DFT results

HSE06 on r2SCAN geometries gives an O atom (bonded to 1 In and 3 Ga; 2.93 Å from the defect) at interstitial H (charge -1; as H on metal; nearest metals Ga at 1.7 Å, In at 2.2 Å, Ga at 2.8 Å, Zn at 2.9 Å and In at 3.0 Å) in amorphous In-Ga-Zn oxide (In:Ga:Zn = 2:3:1) (remark: such values missed their lab check; a learned potential made the glass; usually not the lowest form at this charge; includes a lasting rearrangement of the glass) a ¹⁷O NMR quadrupolar coupling parameter C_Q of -2.74 MHz.
HSE06 on r2SCAN geometries predicts that an O atom (bonded to 4 In; 3.85 Å from the defect) at an O vacancy holding one H (charge -1; as H on metal; the missing O was bonded to 4 In; nearest metals In at 1.9 Å, In at 2.2 Å, In at 2.4 Å, In at 2.4 Å and In at 3.4 Å) in amorphous In2O3 (remark: such values missed their lab check; a learned potential made the glass; it may ionize in a larger cell; metals trap two of the electrons, and in HSE06 such forms are almost never as stable as charge +1; includes a lasting rearrangement of the glass) has a ¹⁷O NMR quadrupolar coupling parameter C_Q of 3.34 MHz.
LAK on r2SCAN geometries gives an O atom (bonded to 3 Ga and 1 Zn; 2.51 Å from the defect) at interstitial H (charge -1; as H on metal; nearest metals Ga at 1.6 Å, Zn at 2.2 Å, Zn at 2.8 Å, Ga at 2.9 Å and Ga at 3.0 Å) in a-GaZnO (Ga:Zn = 5:1) (remark: such values missed their lab check; a learned potential made the glass; usually not the lowest form at this charge) a ¹⁷O NMR quadrupolar coupling parameter C_Q of 1.94 MHz.
LAK on r2SCAN geometries gives an O atom (bonded to 3 Ga; 3.69 Å from the defect) at interstitial H (charge -1; as a hydroxyl; nearest metals In at 2.6 Å, In at 2.6 Å, Ga at 2.7 Å, Ga at 2.8 Å and Ga at 3.0 Å) in a-In–Ga–Zn–O with cation ratio In:Ga:Zn = 1:2:1 (remark: such values missed their lab check; a learned potential made the glass; metals trap two of the electrons, and in HSE06 such forms are almost never as stable as charge +1; includes a lasting rearrangement of the glass) a ¹⁷O NMR quadrupolar coupling parameter C_Q of 4.79 MHz.
HSE06 on r2SCAN geometries predicts that an O atom (bonded to 1 In, 1 Ga and 1 Zn; 3.84 Å from the defect) at interstitial H (charge +1; as a hydroxyl; nearest metals Zn at 2.4 Å, Ga at 2.7 Å, Zn at 2.8 Å, Ga at 2.8 Å and Zn at 2.9 Å) in amorphous InGaZnO4 of low density (5.53 g/cm³) (remark: such values missed their lab check; a learned potential made the glass) has a ¹⁷O NMR quadrupolar coupling parameter C_Q of 5.87 MHz.
r2SCAN meta-GGA predicts that an O atom (bonded to 1 Ga and 3 Zn; 3.27 Å from the defect) at interstitial H (charge -1; as H on metal; nearest metals Zn at 1.6 Å, Zn at 1.7 Å, Ga at 2.5 Å, Zn at 2.9 Å and Zn at 2.9 Å) in a-GaZnO (Ga:Zn = 1:2) (remark: such values missed their lab check; a learned potential made the glass; usually not the lowest form at this charge; includes a lasting rearrangement of the glass; the sign means little, as η is near 1) has a ¹⁷O NMR quadrupolar coupling parameter C_Q of 2.04 MHz and an electric field gradient asymmetry parameter of 0.90.
r2SCAN meta-GGA predicts that an O atom (bonded to 1 In, 1 Ga and 1 Zn; 2.82 Å from the defect) at interstitial H (charge +1; as a hydroxyl; nearest metals Zn at 2.4 Å, In at 2.6 Å, In at 2.7 Å, In at 2.8 Å and In at 3.4 Å) in a-In–Ga–Zn–O with cation ratio In:Ga:Zn = 3:1:1 (remark: such values missed their lab check; a learned potential made the glass) has a ¹⁷O NMR quadrupolar coupling parameter C_Q of 5.17 MHz and an electric field gradient asymmetry parameter of 0.31.
LAK on r2SCAN geometries predicts that an O atom (bonded to 4 In; 2.62 Å from the defect) at interstitial H (charge -1; as a hydroxyl; nearest metals In at 2.5 Å, In at 2.7 Å, In at 2.7 Å, In at 2.7 Å and In at 2.8 Å) in a-InGaO (In:Ga = 2:1) (remark: such values missed their lab check; a learned potential made the glass; metals trap two of the electrons, and in HSE06 such forms are almost never as stable as charge +1; includes a lasting rearrangement of the glass) has a ¹⁷O NMR quadrupolar coupling parameter C_Q of 1.61 MHz.
r2SCAN meta-GGA predicts that an O atom (bonded to 3 Ga; 2.02 Å from the defect) at an O vacancy (charge +2; the missing O was bonded to 3 Ga; nearest metals Ga at 1.7 Å, Ga at 2.1 Å, Ga at 2.2 Å, Ga at 2.5 Å and Ga at 3.3 Å) in amorphous In-Ga oxide (In:Ga = 1:5) (remark: such values missed their lab check; a learned potential made the glass) has a ¹⁷O NMR quadrupolar coupling parameter C_Q of -2.41 MHz and an electric field gradient asymmetry parameter of 0.89.
HSE06 on r2SCAN geometries gives an O atom (bonded to 2 Ga and 1 Zn at 1.82 to 2.05 Å) in a-GaZnO (Ga:Zn = 1:1) (defect-free, quenched sample 5) (remark: such values missed their lab check; a learned potential made the glass) a ¹⁷O NMR quadrupolar coupling parameter C_Q of 5.65 MHz.
r2SCAN meta-GGA gives an O atom (bonded to 2 In and 1 Ga; 2.72 Å from the defect) at an O vacancy (charge +2; the missing O was bonded to 1 In and 2 Ga; nearest metals In at 2.3 Å, Ga at 2.3 Å, Ga at 2.4 Å, In at 2.9 Å and In at 3.4 Å) in amorphous In-Ga-Zn oxide (In:Ga:Zn = 3:2:1) (remark: such values missed their lab check; a learned potential made the glass; includes a lasting rearrangement of the glass) a ¹⁷O NMR quadrupolar coupling parameter C_Q of 5.53 MHz and an electric field gradient asymmetry parameter of 0.34.
LAK on r2SCAN geometries gives an O atom (of a hydroxyl; neighbours Ga at 1.95 Å (which has 4 O), Zn at 2.00 Å (5 O), Zn at 2.22 Å (4 O); H at 1.003 Å; 1.0 Å from the defect) at interstitial H (charge +1; as a hydroxyl; nearest metals Ga at 2.3 Å, Zn at 2.4 Å, Zn at 2.5 Å, Zn at 2.7 Å and Ga at 2.9 Å) in a-In–Ga–Zn–O with cation ratio In:Ga:Zn = 1:3:2 (remark: such values missed their lab check; a learned potential made the glass; includes a lasting rearrangement of the glass; the sign means little, as η is near 1) a ¹⁷O NMR quadrupolar coupling parameter C_Q of -3.77 MHz and an electric field gradient asymmetry parameter of 0.78.
HSE06 on r2SCAN geometries predicts that an O atom (bonded to 3 Ga; 3.92 Å from the defect) at interstitial H (charge +1; as a hydroxyl; nearest metals Ga at 2.4 Å, Zn at 2.5 Å, Ga at 3.1 Å, Ga at 3.2 Å and Ga at 3.3 Å) in a-In–Ga–Zn–O with cation ratio In:Ga:Zn = 1:4:1 (remark: such values missed their lab check; a learned potential made the glass; includes a lasting rearrangement of the glass) has a ¹⁷O NMR quadrupolar coupling parameter C_Q of 6.41 MHz.
LAK on r2SCAN geometries predicts that an O atom (bonded to 2 In and 2 Ga; 2.28 Å from the defect) at an O vacancy (charge +2; the missing O was bonded to 3 In and 1 Ga; nearest metals In at 2.2 Å, Ga at 2.2 Å, In at 2.3 Å, In at 2.5 Å and In at 3.3 Å) in a-InGaO (In:Ga = 3:1) (remark: such values missed their lab check; a learned potential made the glass; the structure isn't a minimum in HSE06) has a ¹⁷O NMR quadrupolar coupling parameter C_Q of 2.08 MHz.
HSE06 on r2SCAN geometries gives an O atom (bonded to 4 Zn at 1.90 to 2.10 Å) in amorphous Ga-Zn oxide (Ga:Zn = 1:5) (defect-free, quenched sample 4) (remark: such values missed their lab check; a learned potential made the glass) a ¹⁷O NMR quadrupolar coupling parameter C_Q of 2.70 MHz.
LAK on r2SCAN geometries predicts that an O atom (bonded to 1 In, 1 Ga and 1 Zn; 2.74 Å from the defect) at an O vacancy holding one H (charge -1; as H on metal; the missing O was bonded to 4 Zn; nearest metals Zn at 1.8 Å, Zn at 1.9 Å, Zn at 2.1 Å, Zn at 2.1 Å and Ga at 3.5 Å) in amorphous In-Ga-Zn oxide (In:Ga:Zn = 5:1:6) (remark: such values missed their lab check; a learned potential made the glass; it may ionize in a larger cell; metals trap two of the electrons, and in HSE06 such forms are almost never as stable as charge +1) has a ¹⁷O NMR quadrupolar coupling parameter C_Q of 3.83 MHz.
HSE06 on r2SCAN geometries predicts that an O atom (bonded to 3 In; 2.83 Å from the defect) at an O vacancy holding two H (charge +2; as one H on metal and a hydroxyl; the missing O was bonded to 3 In and 1 Zn; nearest metals In at 2.1 Å, In at 2.1 Å, In at 2.6 Å, Zn at 2.9 Å and In at 3.2 Å) in a-InZnO (In:Zn = 2:1) (remark: such values missed their lab check; a learned potential made the glass) has a ¹⁷O NMR quadrupolar coupling parameter C_Q of 5.64 MHz.
LAK on r2SCAN geometries gives an O atom (bonded to 2 In and 1 Ga; 2.97 Å from the defect) (the lower in coupling of 2 such) at an O vacancy (charge +2; the missing O was bonded to 1 In and 2 Ga; nearest metals Ga at 1.7 Å, Ga at 1.8 Å, In at 2.1 Å, Ga at 2.9 Å and Ga at 3.2 Å) in amorphous In-Ga oxide (In:Ga = 1:1) (remark: such values missed their lab check; a learned potential made the glass; includes a lasting rearrangement of the glass) a ¹⁷O NMR quadrupolar coupling parameter C_Q of 4.93 MHz.
r2SCAN meta-GGA gives an O atom (bonded to 3 In and 1 Zn; 3.11 Å from the defect) at an O vacancy holding two H (charge +2; as one H on metal and a hydroxyl; the missing O was bonded to 3 In; nearest metals In at 1.9 Å, In at 2.2 Å, In at 2.7 Å, In at 3.1 Å and In at 3.3 Å) in a-InZnO (In:Zn = 5:1) (remark: such values missed their lab check; a learned potential made the glass) a ¹⁷O NMR quadrupolar coupling parameter C_Q of 2.21 MHz and an electric field gradient asymmetry parameter of 0.41.
HSE06 on r2SCAN geometries gives an O atom (bonded to 3 In and 1 Zn at 1.98 to 2.26 Å) in a-InZnO (In:Zn = 1:2) (defect-free, quenched sample 3) (remark: such values missed their lab check; a learned potential made the glass) a ¹⁷O NMR quadrupolar coupling parameter C_Q of -2.61 MHz.
HSE06 on r2SCAN geometries predicts that an O atom (bonded to 3 In and 1 Zn at 1.96 to 2.37 Å) in a-InZnO (In:Zn = 1:3) (defect-free, quenched sample 6) (remark: such values missed their lab check; a learned potential made the glass) has a ¹⁷O NMR quadrupolar coupling parameter C_Q of 3.11 MHz.
r2SCAN meta-GGA gives an O atom (bonded to 3 In and 1 Zn; 3.93 Å from the defect) at interstitial H (charge -1; as a hydroxyl; nearest metals Zn at 2.4 Å, In at 2.6 Å, In at 2.7 Å, In at 3.0 Å and In at 3.3 Å) in a-In–Ga–Zn–O with cation ratio In:Ga:Zn = 4:1:1 (remark: such values missed their lab check; a learned potential made the glass; metals trap two of the electrons, and in HSE06 such forms are almost never as stable as charge +1; includes a lasting rearrangement of the glass) a ¹⁷O NMR quadrupolar coupling parameter C_Q of 3.40 MHz and an electric field gradient asymmetry parameter of 0.50.
LAK on r2SCAN geometries gives an O atom (bonded to 2 Ga and 1 Zn; 3.48 Å from the defect) at an O vacancy (charge 0; the missing O was bonded to 2 Ga and 2 Zn; nearest metals Zn at 1.6 Å, Zn at 1.6 Å, Ga at 1.9 Å, Ga at 2.5 Å and Ga at 3.5 Å) in a-GaZnO (Ga:Zn = 2:1) (remark: such values missed their lab check; a learned potential made the glass) a ¹⁷O NMR quadrupolar coupling parameter C_Q of 4.77 MHz.
LAK on r2SCAN geometries gives an O atom (bonded to 1 In and 3 Zn; 2.74 Å from the defect) at an O vacancy holding two H (charge 0; as two H on metals; the missing O was bonded to 3 In and 1 Zn; nearest metals In at 2.0 Å, In at 2.1 Å, Zn at 2.5 Å, In at 2.6 Å and Zn at 3.2 Å) in a-In–Ga–Zn–O with cation ratio In:Ga:Zn = 2:1:3 (remark: such values missed their lab check; a learned potential made the glass) a ¹⁷O NMR quadrupolar coupling parameter C_Q of -1.03 MHz.